First-principles data

According to r²SCAN, SrIr₂Ga₂ [No. 129] has a cell volume per atom of 19.0 Å3/atom.

At the r2SCAN+rVV10 level, C₁₇H₁₅NO₅ [No. 2] shows a 2p orbital population per N atom (occupied states) of 1.8 and an occupied N 2p band centre relative to the VBM of -8.66 eV.

At the r²SCAN level, Ta₃Fe₈In [No. 156] shows a Ta 5d PDOS at E_F (states/eV/Ta atom) of 0.82, a Fe 3d PDOS at E_F (states/eV/Fe atom) of 0.55, an In 5s PDOS at E_F (states/eV/In atom) of 0.015 and an In 5p PDOS at E_F (states/eV/In atom) of 0.22.

At the r2SCAN+rVV10 level, Sr2InNpS6 [P21/c] shows a Np spin moment magnitude (with SOC) of 2.14 μB and a total spin magnetic moment with spin-orbit coupling of 1.90 μB per formula unit.

At the r²SCAN level, ordered LiTa₀.₇₅Nb₀.₂₅O₃ [No. 146] shows a mean Bader basin volume V_Bader of Li of 3.1 Å3, a mean Bader basin volume V_Bader of Ta of 9.1 Å3, a mean Bader basin volume V_Bader of Nb of 9.0 Å3 and a mean Bader basin volume V_Bader of O of 13.5 Å3.

At the r²SCAN level, Sr₂Pt₅Si₄ [No. 69] shows a V_zz(Sr) of 3.05 ×10²¹ V/m², a Sr quadrupolar asymmetry parameter η_Q of 0.81, a magnitude of the Sr quadrupole coupling constant of 22.5 MHz, a Sr NQR frequency ν_NQR (highest line) of 3.54 MHz, a V_zz(Si) of -3.34 ×10²¹ V/m² and a Si quadrupolar asymmetry parameter η_Q of 0.60.

At the r²SCAN level, Sc₅CoPd₄ [No. 123] shows a d_NN(Sc–Co) of 2.76 Å and a d_NN(Sc–Pd) of 2.83 Å.

At the r²SCAN level, Au₂RhIn [No. 123] shows a ħω_p of 4.98 eV, an RMS Fermi velocity of 8.63 ×10⁵ m/s, a ρ·λ of 18.1 ×10⁻¹⁶ Ω m², a lowest Drude plasma frequency of 2.69 eV, a plasma frequency along the direction where it is highest of 5.79 eV and a ρλ product along the best axis of 13.8 ×10⁻¹⁶ Ω m².

According to r²SCAN, NaLiTiN₂ [No. 12] has a m_h* along b of 0.59 mₑ, a m*_h (19° off [101]) of 4.1 mₑ and a m*_h (5° off [101̄]) of 44 mₑ.

According to r²SCAN, Rb₂TcF₇ [No. 59] has a ΔE_f of -2.72 eV atom⁻¹.

At the r²SCAN level, EuHgSn [No. 186] shows a d_NN(Hg–Sn) of 2.93 Å and a d_NN(Eu–Hg) of 3.23 Å.

According to r2SCAN+rVV10, CsMnAs [No. 129] has a 5p orbital population per Cs atom (occupied states) of 5.9, an occupied Cs 5p band centre relative to the VBM of -9.91 eV, a 3d orbital population per Mn atom (occupied states) of 5.5, an occupied Mn 3d band centre relative to the VBM of -2.90 eV, a 4s orbital population per As atom (occupied states) of 1.7 and an occupied As 4s band centre relative to the VBM of -10.33 eV.

At the r²SCAN level, Sc6PS2 [C2/m] shows a d_NN(Sc–S) of 2.55 Å and a d_NN(Sc–P) of 2.56 Å.

According to r2SCAN+rVV10, Ta₂WTe₄Se₂ [No. 156] has a 5d orbital population per Ta atom (occupied states) of 4.1, a tantalum 5d band centre (filled states only, Fermi level at zero) of -2.33 eV, a 5d orbital population per W atom (occupied states) of 4.9, a tungsten 5d band centre (filled states only, Fermi level at zero) of -3.24 eV, a 5s orbital population per Te atom (occupied states) of 1.8 and a tellurium 5s band centre (filled states only, Fermi level at zero) of -11.13 eV.

According to r²SCAN, NbVMnNi₉ [No. 160] has a nearest-neighbour Ni–Ni distance of 2.45 Å, a d_NN(V–Ni) of 2.50 Å, a d_NN(Mn–Ni) of 2.52 Å and a d_NN(Nb–Ni) of 2.53 Å.

At the r²SCAN level, NiPt₂Zn₃ [No. 164] shows a mean Bader basin volume V_Bader of Ni of 12.1 Å3, a mean Bader basin volume V_Bader of Pt of 18.7 Å3 and a mean Bader basin volume V_Bader of Zn of 10.3 Å3.

According to r²SCAN, MgCoRu2C [P4/mmm] has a Co 3d PDOS at E_F (states/eV/Co atom) of 0.51, a Ru 4d PDOS at E_F (states/eV/Ru atom) of 1.25 and a C 2p PDOS at E_F (states/eV/C atom) of 0.092.

According to r²SCAN, Mg2NbNi3Sb3 [Cc] has an elastic modulus c11 of 205 GPa, an elastic modulus c12 of 62.5 GPa, an elastic modulus c13 of 64.0 GPa, an elastic modulus c22 of 205 GPa, an elastic modulus c23 of 65.5 GPa and an elastic modulus c33 of 204 GPa.

At the r²SCAN level, YZnGa [No. 71] shows an unscreened intraband plasma energy of 4.50 eV, a lowest of the three principal unscreened plasma energies of 4.09 eV, a lowest bulk plasmon energy of 13.69 eV, a −ε_1/ε_2 at 633 nm of 0.27, an absorptance averaged over the solar spectrum in the opaque limit of 45 % and a visible transmittance T_vis at a film thickness of 10 nm of 39 %.

According to r2SCAN+rVV10, Rb₂SrYbAs₂ [No. 115] has a calculated direct band gap of 0.12 eV and a calculated E_g (with SOC) of 0.00 eV.

According to r²SCAN, CaMgAg₂ [No. 166] has a bulk modulus K of 33 GPa.

According to r²SCAN, TlCuSb₂S₄ [No. 63] has a convex hull distance ΔE_hull of 74 meV per atom, an E_coh of 3.16 eV atom⁻¹, a volumetric mass density of 5.68 g/cm3 and a ΔE_f with SOC of -0.272 eV atom⁻¹.

According to r2SCAN+U, KPu₂F₈ [No. 12] has a Pu 6d PDOS at E_F (states/eV/Pu atom) of 0.014, a Pu 5f PDOS at E_F (states/eV/Pu atom) of 3.93 and a F 2p PDOS at E_F (states/eV/F atom) of 0.049.

At the r²SCAN level, IrPt2Zn5 [I4/mmm] shows a DOS at the Fermi level of 0.30 per eV per atom.